First-principles data

When Se-site Sb (Sb_Se) (site 1 of 2) in a sheet of Ge4SSe2Te (sublattice concentration 1/8) is calculated with SG4 (remark: doubtful), the work function is 4.18 eV. We ran MACE-MPA-0 (machine-learned potential) on Mn3FeC4 [Pmm2] and found that its formation energy is 0.19 eV/atom. We ran PBEsol on Pd-site Sb (Sb_Pd) (site 2 of 2) in D024 TiPd3 (sublattice concentration 1/36) and found that its density of states within about 0.4 eV of the Fermi level is 0.708 states/eV per atom. When CaSn2Se3 [C2/m, #12] is calculated with PBEsol+SOC, the hole mass (harmonic mean over directions) is 0.129 m_e. When GeSb2Te4 [C2/m, #12] is calculated with r2SCANh, the theoretical band gap is 0.67 eV. When S-site O (O_S) (site 2 of 2) in Y4AlS3 [Cmmm, #65] (sublattice concentration 1/12) is calculated with LDA, the density of states within about 0.4 eV of the Fermi level is 0.399 states/eV per atom. We ran HSE06 on Cu-site Ni (Ni_Cu) in YCu4Al2 [I4/mmm, #139] (sublattice concentration 1/16) and found that its substitution energy is -0.27 eV. When W-site Mo (Mo_W) (site 1 of 3) in TaW3Se7Te [P3m1, #156] (Mo doping level: 16.7%) is calculated with rVV10, the spin polarisation near the Fermi level is -1.37 %, the net spin moment of the cell is 1.202 μB and the largest spin moment on one atom is 0.270 μB. When Ag2Zn4AlGaO8 [Amm2, #38] is calculated with r2SCAN, the mean electron effective mass is 0.22 m_e. We ran SOGGA on Nb substituting for Ta (14-fold site) in Zr2Ta3Ge4 [P21/c] (1 in 12) (remark: doubtful: it includes the strain energy of another functional's geometry) and found that its substitution energy is -0.24 eV. When the ScRu2Ga2 (100) surface [P4/mbm, #127] (14.1 Å thin film) is calculated with HSE06 (remark: doubtful: it includes the strain energy of another functional's geometry), the surface energy is 2.07 J/m2. We ran HSE03 on Fe substituting for Ir in Ca2RuIrSn4 [Amm2] (1 in 4) and found that its density of states within about 0.4 eV of the Fermi level is 0.383 states/eV per atom, its spin polarisation near the Fermi level is -1.90 %, its net spin moment of the cell is 2.743 μB and its largest spin moment on one atom is 3.012 μB. We ran GW (G0W0 from PBEsol) on a neutral Se vacancy (next to 2 Mg, 3 Pb and 1 Sn) in MgPb2SnSe4 [P-1] (32-atom cell) and found that its theoretical widest gap near the Fermi level is 0.677 eV and its theoretical gap between filled and empty levels is 0.677 eV. We ran rMS-RPBEl on a neutral Ge vacancy (V_Ge) (next to 3 Ge, 3 Mo, 2 Si and 2 W) in WMoSiGe3 [Cm, #8] (36-atom supercell) and found that its density of states within about 0.4 eV of the Fermi level is 0.344 states/eV per atom. When Cs3CrF6 [Fm-3m] is calculated with r2SCAN, the largest spin moment on one atom is 2.552 μB. When the Ag5Se (10-10) surface [P-62m, #189] (4.4 Å thin film) is calculated with rMS-RPBEl (remark: doubtful: it includes the strain energy of another functional's geometry), the surface energy is 0.83 J/m2.